DFT results

| formula | case | method | remark | result |
|---|---|---|---|---|
| 4H-SiC(000-1) with single-bilayer steps and hydrogen passivation everywhere but the reaction site | reaction SiH4(g) → SiH3* + H* (dissociative adsorption; SiH3 goes to the C atom and H to the Si atom) at an atom of a step's edge and a top atom bonded to it (bare Si and bare C), 2.62 nm² slab cell | transition-state theory on RPBE//r2SCAN+rVV10 | r2SCAN+rVV10 missed its lab check on barriers | log10 of the number of barrier crossings per second per free site from the gas at 1 Torr, 1100 °C 0.9; log10 of the number of barrier crossings per second per free site from the gas at 1 Torr, 1350 °C 1.2; log10 of the number of barrier crossings per second per free site from the gas at 1 Torr, 1600 °C 1.5 |
| amorphous SiO2 with 1.4 × 10¹⁴ free OH groups/cm² | etch step (*O)3SiF + HF(g) → (*O)2SiF2 + *OH (HF breaking the Si-O back bond, with a neighbouring group of the surface as the proton's relay), Si center, neighbors before reaction F (1.58 Å), O (1.62 Å), O (1.64 Å) and O (1.66 Å), scission of the 1.62 Å bond, 1.45 nm² cell | transition-state theory on HSE06-D3(BJ)//r2SCAN+rVV10 | r2SCAN+rVV10 missed its lab check on barriers; one patch of a glass that a learned potential made; one site of one small amorphous model; the surface is metastable, as it has a lower form | decadic logarithm of the barrier-crossing frequency per vacant site in s⁻¹ from the gas at 1 Torr and 25 °C -18.7; decadic logarithm of the barrier-crossing frequency per vacant site in s⁻¹ from the gas at 1 Torr and 250 °C -9.6; decadic logarithm of the barrier-crossing frequency per vacant site in s⁻¹ from the gas at 1 Torr and 600 °C -4.7; log10(k/s⁻¹) for barrier crossing from the adsorbed state at 25 °C -14.8; log10(k/s⁻¹) for barrier crossing from the adsorbed state at 250 °C -3.3; log10(k/s⁻¹) for barrier crossing from the adsorbed state at 600 °C 2.8 |
| Si(100)-(2×1):H with one H on each dimer atom | etch step (*Si)2(*SiH)SiH + HF(g) → (*Si)2(*SiH)SiF + H2(g) (HF replacing H), lateral cell area of 1.18 nm² | transition-state theory on r2SCAN+rVV10 | this method missed its lab check on barriers | common logarithm of the reaction frequency per free site in s⁻¹ at 25 °C, gas supplied at 1 Torr -14.4; common logarithm of the reaction frequency per free site in s⁻¹ at 250 °C, gas supplied at 1 Torr -6.8; common logarithm of the reaction frequency per free site in s⁻¹ at 600 °C, gas supplied at 1 Torr -2.6; log10(k/s⁻¹) from the adsorbed state at 25 °C -8.8; log10(k/s⁻¹) from the adsorbed state at 250 °C 0.2 |
| Cl-covered Ge(110) | reaction SiCl2(g) + Cl* → SiCl3* (insertion in a surface bond) at a surface Ge atom, 1.36 nm² cell | transition-state theory on r2SCAN+rVV10 | not checked against measurements; includes the strain of a crowded layer | log10 of the number of barrier crossings per second per free site from the gas at 1 Torr, 300 °C -0.1; log10 of the number of barrier crossings per second per free site from the gas at 1 Torr, 400 °C 0.1; log10 of the number of barrier crossings per second per free site from the gas at 1 Torr, 500 °C 0.3; log10(k/s⁻¹) from the adsorbed state at 300 °C 7.3; log10(k/s⁻¹) from the adsorbed state at 400 °C 8.0; log10(k/s⁻¹) from the adsorbed state at 500 °C 8.4 |